HSE06 gives triclinic Rb6Ca5In4Cl20 (space group P1, no. 1) a calculated direct gap Eg^dir of 4.32 eV.

r2SCAN predicts that NaMgAlF6 (space group R3) has an average volume per atom of 11.5 A^3/atom.

HSE06 gives Ca4YO4N (space group I4/mmm) a calculated direct gap Eg^dir of 2.01 eV.

r2SCAN gives orthorhombic LuOsSi (space group Pnma, no. 62) a theoretical density of 12.76 g/cm^3, an energy above the lowest-energy combination of other phases of -2 meV/atom, a crystal binding energy relative to isolated atoms of 6.49 eV atom⁻¹ and a Fermi-level density of states of 0.81 per eV per atom.

r2SCAN gives orthorhombic BaTaNbO6 (space group Pmc21, no. 26) an energy above the lowest-energy combination of other phases of 1 meV/atom.

HSE06 gives monoclinic Zn2GaTe2Cl3 (space group C2, no. 5) a calculated direct gap Eg^dir of 3.76 eV.

r2SCAN predicts that trigonal CsAsTeO6 (space group P312, no. 149) has an ion-clamped dielectric constant (r²SCAN) of 2.95.

r2SCAN, of the electrons alone gives tetragonal lithium yttrium tetrafluoride a refractive index n of 1.498 and a Δn of 0.030. When it is measured, the refractive index is 1.448 (at 1053 nm).